DFT results

[r2SCAN+rVV10] S6 Sn5 [C2/m, #12]: density = 4.58 g/cm3, decomposition energy (negative if stable) = 75 meV/atom, E_coh = 3.70 eV atom⁻¹
[r2SCAN] La1 O6 Ru1 Sr1 Zn1 [Pc, #7]: density = 6.56 g/cm3, decomposition energy (negative if stable) = -12 meV/atom, E_coh = 5.43 eV atom⁻¹
[r2SCAN] cadmium aluminum selenide [Fd-3m, #227]: density = 5.01 g/cm3, decomposition energy (negative if stable) = 57 meV/atom, E_coh = 3.55 eV atom⁻¹; vs measured: density 5.13 g/cm³ (spinel, calculated from X-ray cell; phase made at 4.5 GPa and 400 C)
[PBEsol] Hf1 N2 Sc2 [R-3m, #166]: density = 7.10 g/cm3, decomposition energy (negative if stable) = 43 meV/atom, density of states at the Fermi level = 0.37 per eV per atom
[r2SCAN+rVV10] ordered Mg0.5Cd0.5Se [Pna21, #33]: density = 4.50 g/cm3, decomposition energy (negative if stable) = 11 meV/atom, E_coh = 3.23 eV atom⁻¹
[r2SCAN] Na2HgSiTe4 [I-4]: density = 4.59 g/cm3, decomposition energy (negative if stable) = 39 meV/atom, E_coh = 2.57 eV atom⁻¹
[r2SCAN+U+rVV10] Cl8 Fe2 Mn1 [C2/m, #12]: density = 2.65 g/cm3, decomposition energy (negative if stable) = 53 meV/atom
[r2SCAN] HoPt4B [P6/mmm]: density = 16.52 g/cm3, decomposition energy (negative if stable) = 46 meV/atom, density of states at the Fermi level = 0.31 per eV per atom
[r2SCAN+U] MnSi2O6 [P42/mnm]: density = 4.62 g/cm3, decomposition energy (negative if stable) = 105 meV/atom
[r2SCAN] NbCu [Cmcm]: density = 8.77 g/cm3, decomposition energy (negative if stable) = 77 meV/atom, E_coh = 5.09 eV atom⁻¹, density of states at the Fermi level = 0.62 per eV per atom
[r2SCAN] ordered Mg0.5Cd0.25Zn0.25S [Pmn21, #31]: density = 3.27 g/cm3, decomposition energy (negative if stable) = 18 meV/atom, E_coh = 3.49 eV atom⁻¹
[r2SCAN+rVV10] Ba1 Ge1 O6 Te1 [P-6c2, #188]: density = 5.52 g/cm3, decomposition energy (negative if stable) = -57 meV/atom, E_coh = 4.89 eV atom⁻¹
[r2SCAN+U] mullite-type YMn2O5: density = 5.28 g/cm3, decomposition energy (negative if stable) = -46 meV/atom
[r2SCAN+rVV10] Cu2 S2 Sn1 Te2 Zn1 [C2, #5]: density = 5.56 g/cm3, decomposition energy (negative if stable) = 58 meV/atom, E_coh = 3.45 eV atom⁻¹
[r2SCAN] Ba2CdGe3 [Fmmm]: density = 5.75 g/cm3, decomposition energy (negative if stable) = 39 meV/atom, E_coh = 3.37 eV atom⁻¹, density of states at the Fermi level = 0.51 per eV per atom
[r2SCAN+rVV10] Ag2 Ge1 S2 Te1 [Cc, #9]: density = 5.42 g/cm3, decomposition energy (negative if stable) = 58 meV/atom, E_coh = 3.36 eV atom⁻¹
[r2SCAN+rVV10] Cu1 In1 Pr1 [P-62m, #189]: density = 7.86 g/cm3, decomposition energy (negative if stable) = -5 meV/atom, density of states at the Fermi level = 0.60 per eV per atom
[r2SCAN+rVV10] anti-Ruddlesden-Popper Sr4P2O: density = 3.90 g/cm3, decomposition energy (negative if stable) = -32 meV/atom, E_coh = 4.34 eV atom⁻¹
[r2SCAN+rVV10] Be1 Cd4 Te5 [I-4, #82]: density = 5.75 g/cm3, decomposition energy (negative if stable) = 11 meV/atom, E_coh = 2.67 eV atom⁻¹
[r2SCAN] As2 La3 Te1 [P-3m1, #164]: density = 6.15 g/cm3, decomposition energy (negative if stable) = -7 meV/atom, E_coh = 5.20 eV atom⁻¹, density of states at the Fermi level = 0.28 per eV per atom
[r2SCAN+U] Cr1 Li4 O6 Sb1 [C2, #5]: density = 4.50 g/cm3, decomposition energy (negative if stable) = -14 meV/atom
[r2SCAN] Bi1 In1 S2 [P21/m, #11]: density = 5.97 g/cm3, decomposition energy (negative if stable) = 19 meV/atom, E_coh = 3.20 eV atom⁻¹
[r2SCAN] Mg4 N12 P6 S1 [I-43m, #217]: density = 2.82 g/cm3, decomposition energy (negative if stable) = -98 meV/atom, E_coh = 4.83 eV atom⁻¹
[r2SCAN] Co2 Fe8 Si1 [C2/m, #12]: density = 7.80 g/cm3, decomposition energy (negative if stable) = 53 meV/atom, E_coh = 4.80 eV atom⁻¹, density of states at the Fermi level = 0.46 per eV per atom